Calculated properties

When Sn substituting for Al in Al2B5N7 [C2] (1 in 6) is calculated with DFT (PBEsol), the substitution energy is 7.49 eV. When Pt substituting for Au (site 2 of 4) in Au4AgCu2Sn5 [P3m1] (1 in 12) is calculated with DFT (r2SCAN), the substitution energy is -0.92 eV. We ran r2SCAN+SOC on iodine replacing tellurium (site 2 of 3) in monoclinic Cd2ZnTe3 [Cc] (1/18 substitution) (remark: doubtful: it includes the strain energy of another functional's geometry) and found that its substitution energy is 1.00 eV. When antimony replacing phosphorus (site 3 of 3) in orthorhombic Ga8P7As [Fmm2] (1/14 substitution) is calculated with hybrid DFT (HSE06) (remark: doubtful: it includes the strain energy of another functional's geometry), the substitution energy is 1.02 eV.